Relaxed structures from a DFT study of the aqueous cleavage of the Si-Si bond of Si(SiH3)2F-SiH3 (a cluster model of silicon) by acid hydrolysis with H3O⁺; 3 further explicit waters

They can include metastable forms and fragments. Learned potentials proposed many of the starting structures.

The reactants' complex (1 F, 18 H, 4 O and 4 Si atoms, charge +1, singlet), relaxed in B3LYP-D4 in a continuum of water:
27
pbc="F F F"
F -1.229 0.815 -0.373
Si -0.267 0.054 -1.507
Si 1.911 0.927 -1.307
Si -1.189 0.55 -3.616
Si -0.33 -2.257 -1.064
O 2.066 -1.28 2.383
O 0.165 2.419 1.617
O 0.051 0.223 2.956
O -2.089 -0.758 1.915
H 2.501 0.606 0.017
H 1.902 2.399 -1.498
H 2.732 0.297 -2.374
H -2.581 0.04 -3.708
H -1.187 2.017 -3.849
H -0.351 -0.114 -4.648
H -1.729 -2.756 -1.097
H 0.271 -2.568 0.257
H 0.458 -2.93 -2.13
H 1.771 -2.052 1.871
H 0.848 -0.368 2.706
H 2.683 -0.816 1.792
H -0.147 3.203 2.097
H -0.494 2.265 0.917
H 0.14 1.118 2.467
H -0.802 -0.209 2.59
H -2.888 -0.634 2.452
H -2.214 -0.192 1.133

The products' complex (1 F, 18 H, 4 O and 4 Si atoms, charge +1, singlet), relaxed in B3LYP-D4 in a continuum of water:
27
pbc="F F F"
F -1.59 -0.033 -3.087
Si -0.322 -0.124 -2.049
Si 0.792 1.95 -2.204
Si 0.889 -2.067 -2.596
Si 2.02 0.583 1.542
O -1.556 -0.437 3.025
O -1.84 1.518 1.112
O -0.956 -0.359 -0.541
O -0.809 -2.088 1.348
H 0.978 2.303 -3.635
H 2.122 1.85 -1.552
H -0.007 3.009 -1.533
H 2.099 -2.152 -1.741
H 0.039 -3.266 -2.371
H 1.298 -2.011 -4.022
H 3.364 1.196 1.684
H 1.035 1.636 1.198
H 2.055 -0.436 0.467
H -1.678 0.363 2.455
H -0.85 -0.211 3.654
H -1.127 -1.42 2.138
H -2.721 1.892 0.947
H -1.24 2.28 1.17
H 1.632 -0.057 2.823
H -1.312 0.402 0.003
H -0.851 -1.517 0.504
H -1.462 -2.806 1.26

An intermediate (1 F, 18 H, 4 O and 4 Si atoms, charge +1, singlet), relaxed in B3LYP-D4 in a continuum of water:
27
pbc="F F F"
F 0.643 -1.593 2.488
Si 0.228 -0.128 1.562
Si 2.203 0.937 2.284
Si -1.796 0.137 2.737
Si -0.322 1.725 0.028
O -1.656 -1.519 -1.504
O 0.269 -1.23 0.148
O 1.69 -0.861 -1.946
O -0.361 -0.451 -3.483
H 2.044 2.419 2.308
H 2.707 0.518 3.623
H 3.288 0.64 1.302
H -2.159 1.577 2.856
H -1.836 -0.451 4.106
H -2.89 -0.514 1.956
H -0.486 3.004 0.786
H 0.711 2.027 -1.018
H -1.596 1.57 -0.749
H -1.271 -1.088 -2.343
H -2.456 -1.024 -1.243
H -0.938 -1.401 -0.767
H 0.485 -2.136 0.435
H -0.57 0.48 -3.673
H 1.19 -0.989 -1.049
H 2.283 -0.09 -1.865
H -0.38 -0.914 -4.339
H 0.974 -0.645 -2.638

An intermediate (1 F, 18 H, 4 O and 4 Si atoms, charge +1, singlet), relaxed in B3LYP-D4 in a continuum of water:
27
pbc="F F F"
F 1.969 0.438 0.995
Si 0.926 -0.285 -0.408
Si 0.091 1.867 -0.85
Si -0.094 -1.707 1.159
Si 2.903 -0.986 -1.459
O 1.272 1.614 3.013
O -3.158 0.686 0.662
O -2.728 -0.888 -1.531
O -0.183 -1.146 -1.902
H 1.189 2.715 -1.388
H -1.024 1.863 -1.831
H -0.381 2.491 0.415
H -1.066 -2.653 0.557
H -0.801 -0.883 2.178
H 0.963 -2.485 1.859
H 3.487 -2.135 -0.716
H 3.896 0.12 -1.456
H 2.665 -1.408 -2.865
H 0.687 1.03 3.537
H 1.564 1.105 2.141
H 0.743 2.396 2.754
H -2.494 0.639 1.368
H -3.214 1.629 0.442
H -2.88 -0.327 -0.729
H -3.157 -1.736 -1.338
H 0.018 -0.884 -2.816
H -1.194 -1.068 -1.792
